DFT results

Compound, System, Functional, Remark, r(O-Si) [Å], Length of the O-Si bond to the adsorbed species [Å]
OH-terminated amorphous SiO2 (4.1 OH nm⁻²), "surface O atom (bonded to Si, and to Si of the adsorbate; 0.3 Å below the adsorbate-free surface's top heavy atom; one of 2 alike) beside the adsorbed product of the step O-H* + O-SiCl3* → (O)2SiCl2* + HCl (earlier: SiCl4 binds at O-H and loses Cl as HCl), 0.69 nm⁻² coverage", r2SCAN+rVV10, "one small patch, and a learned potential made the glass; the surface is metastable, as it has a lower form; the product may have lower forms", 1.63, 1.62